Calculations on Bi$_4$O$_3$(BO$_3$)$_2$ in P2$_1$/c with r2SCAN0 yield a ΔE$_f$ of -1.71 eV/atom.
With vdW-DF-cx, we obtain for Ba$_3$Ho$_2$P$_4$S$_{16}$ in Pbcn a ΔE$_f$ of -1.25 eV/atom.
Calculations on vacancy-ordered double perovskite Rb2SnBr6 in Fm-3m with r2SCAN+D3 yield a ΔE$_f$ of -1.41 eV/atom.
With MS2, we obtain for K$_3$B$_6$O$_{10}$Cl in R3m a ΔE$_f$ of -2.43 eV/atom.
With BLYP, we obtain for Ca2Ta2O7 in C2 a ΔE$_f$ of -3.22 eV/atom.
With HSE06, corrected for spin-orbit coupling, we obtain for Tl$_2$Te in C2/c a ΔE$_f$ of -0.28 eV/atom. Measurements on Tl2Te (C2/c) find a formation enthalpy of -19.2 kcal/mol (298 K).
Calculations on MnPS$_3$ in C2/m with rev-vdW-DF2 yield a ΔE$_f$ of -0.42 eV/atom.
Calculations on cervantite (SbO$_2$) with revPBE+D3 yield a ΔE$_f$ of -1.32 eV/atom. As measured, it has a formation enthalpy of -214 kcal/mol for Sb2O4 (orthorhombic, 298 K).
Calculations on Nb2SnC MAX phase in P63/mmc with optB88-vdW yield a ΔE$_f$ of -0.45 eV/atom.
With optB88-vdW, we obtain for Ce$_3$Ga$_3$Ge$_2$O$_{10}$S$_3$ in P$\bar{6}$2c a ΔE$_f$ of -2.26 eV/atom.
With r2SCAN+U, we obtain for Gd$_2$CuO$_4$ in I4/mmm a ΔE$_f$ of -2.95 eV/atom.
With r2SCANh, we obtain for eulytine (Bi$_4$Si$_3$O$_{12}$) a ΔE$_f$ of -2.18 eV/atom.